DFT results

Q: What does r2SCAN+rVV10 give for Bi₂Ba₅O₂ (C2/m)?
A: The electron density of states mass is 1.3 m_e, the effective density of conduction states at 300 K is 3.9e+19 per cm³, the distance to the next conduction band is 0.19 eV, the hole mass is 1.7 m_e, the hole density of states mass is 3.8 m_e and the effective density of valence states at 300 K is 1.9e+20 per cm³.

Task: estimate the r2SCAN result for RaCs₂P₂O₆ (R3̄m).
Answer: electron density of states mass 0.59 m_e, effective density of conduction states at 300 K 1.1e+19 per cm³, distance to the next conduction band 0.75 eV, hole mass 1.7 m_e, hole density of states mass 3.5 m_e and effective density of valence states at 300 K 1.6e+20 per cm³

Q: What does r2SCAN+rVV10 give for ordered SrTe₀.₅S₀.₅ (P4/mmm)?
A: The electron density of states mass is 0.49 m_e, the effective density of conduction states at 300 K is 8.6e+18 per cm³, the distance to the next conduction band is 0.00 eV, the hole mass is 0.67 m_e, the hole density of states mass is 1.1 m_e and the effective density of valence states at 300 K is 3e+19 per cm³.

Task: estimate the r2SCAN result for CuGeO3 (P21/c).
Answer: electron density of states mass 12 m_e, effective density of conduction states at 300 K 9.9e+20 per cm³, distance to the next conduction band of its spin 0.00 eV, hole mass 6.7 m_e, hole density of states mass 5.2 m_e and effective density of valence states at 300 K 3e+20 per cm³